Computed values

* ZrTa5Mo6 (Immm): PET-OMat-S (machine-learned potential) bulk modulus B 207 GPa
* Cu3Ag4AuAl (Cm): EAM (force field) bulk modulus B 127 GPa
* TiPtCo2 (P21/m): EAM (force field) bulk modulus B 177 GPa
* Zr2PtPd (Pmn21): DFT-PBEsol bulk modulus B 165 GPa
* PdNi6 (R-3m): DFT-PBEsol bulk modulus B 223 GPa
* Ca2Mg6Y (P6/mmm): PET-OMat-S (machine-learned potential) bulk modulus B 30 GPa
* SrCaMgP2 (Cmc21): PET-OMAD-S (machine-learned potential) bulk modulus B 45 GPa
* Cd3Hg2Se2Te3 (Cm): PET-MAD-S 1.6 (machine-learned potential) bulk modulus B 41 GPa
* Y4Ga2Sn3Ge (Cm): MACE-MPA-0 (machine-learned potential) bulk modulus B 63 GPa
* ordered ZrIn0.5Al0.5 (I-4m2): DFT-PBEsol bulk modulus B 104 GPa
* Ag3CuZn12 (P4/mmm): PET-OMat-S (machine-learned potential) bulk modulus B 80 GPa
* GeAsSe (C2/m): rVV10 bulk modulus B 26 GPa
* Sc3Mn2IrSnGe2 (Amm2): PET-OMat-S (machine-learned potential) bulk modulus B 91 GPa
* Hf3Pt2NiAl3 (P-62m): DFT-HSE06 bulk modulus B 168 GPa
* Sr2Ca6Ir (Fm-3m): DFT-PBEsol bulk modulus B 17 GPa
* Cs2MgCdSb2 (P-4m2): PET-OMat-S (machine-learned potential) bulk modulus B 16 GPa
* YZr2Zn (P4mm): PET-OMat-S (machine-learned potential) bulk modulus B 67 GPa
* CdZn2Te3 (Cmc21): DFT-PBEsol bulk modulus B 47 GPa
* Mg2Hf2Pt3 (R-3m): MACE-MPA-0 (machine-learned potential) bulk modulus B 108 GPa
* Pt3TeSe5 (R3): rVV10 bulk modulus B 53 GPa
* HfZrBi (Pnma): DFT-PBEsol bulk modulus B 108 GPa
* Ba3SrAu2O (Immm): MACE-MPA-0 (machine-learned potential) bulk modulus B 32 GPa
* Ga5P2As2Sb (C2): DFT-PBEsol bulk modulus B 71 GPa
* Ru5Co7 (P-6m2): PET-OMat-S (machine-learned potential) bulk modulus B 217 GPa
* SrPtGa3 (I4mm): PET-OMat-S (machine-learned potential) bulk modulus B 67 GPa
* LaYGa2Al2 (P-3m1): PET-MAD-S 1.6 (machine-learned potential) bulk modulus B 70 GPa
* Ta4TiV3Fe4 (P2/m): DFT-r2SCAN bulk modulus B 234 GPa
* YScInN3 (Pmmn): PET-OMat-S (machine-learned potential) bulk modulus B 164 GPa
* Au5Ag4Al (P4/mmm): PET-MAD-S 1.6 (machine-learned potential) bulk modulus B 105 GPa
* LaAl2C2 (P-3m1): DFT-PBEsol bulk modulus B 143 GPa
* Sc2Co3In (P63/mmc): DFT-PBEsol bulk modulus B 126 GPa
* BaCaCu8P4 (C2/m): PET-OMat-S (machine-learned potential) bulk modulus B 67 GPa